First-principles data

crystal  symmetry  experiment  functional  calculated band gap [eV]
HfWMoC2N2H2  P3m1  -  HSE06 hybrid DFT  0.00
YCu2ScO4  R-3m  -  HSE06 hybrid DFT  3.72
monoclinic tungsten(VI) oxide  P2_1/c  band gap 2.8 eV (approximate)  HSE06 hybrid DFT  2.93
Y2CrO6  C2/c  -  r2SCAN meta-GGA  2.09